Simulation summary

When Y4SeS3 (space group Pm-3m, #221) is calculated with PET-OMAD-S (machine-learned potential), the formation energy from the elements is -2.07 eV per atom.

We ran DFT (r2SCAN) on CdZn2Te3 (space group I-4m2) (remark: doubtful: it includes the strain energy of another functional's geometry) and found that its formation energy from the elements is -0.55 eV per atom.

When Mg3PbS4 (space group Pm-3m, #221) is calculated with PET-OMAD-S (machine-learned potential), the formation energy from the elements is -1.12 eV per atom.

We ran SCAN on A15 trivanadium silicide (space group Pm-3n, #223) (remark: doubtful: it includes the strain energy of another functional's geometry) and found that its formation energy from the elements is -0.48 eV per atom. As measured, it has a formation enthalpy of -36 kcal/mol, or -0.39 eV/atom (298 K).